Computed values

Compound & Symmetry & Method & Result \\
\hline
calcium zinc oxide Ca$_{2}$ZnO$_{3}$ & Immm & MACE-MPA-0 (machine-learned potential) & formation energy -2.5 eV/atom \\
Ca$_{2}$Al$_{7}$Ga intermetallic & C222 & MS-PBEl & density of states within about 0.4 eV of the Fermi level 0.300 states/eV per atom \\